First-principles data

In3Al3P2Sb4 in P3m1 | MACE-MPA-0 (machine-learned potential) | V/N: 29.7 Å^3/atom